[SevenNet-0 (machine-learned potential)] Sr2Cu2ScAlN2 (Imma) (remark: doubtful: it relaxed to a cell whose proportions differ from the given one's by over 8%): formation energy = -0.53 eV per atom